We ran DFT (PBEsol) on a neutral N vacancy (V_N) (site 1 of 8) in SnGe3Si2N8 [Pm, #6] (28-atom cell) and found that its average outward displacement of the defect's nearest neighbors is -0.108 Å and its largest atomic shift in the host crystal is 0.229 Å.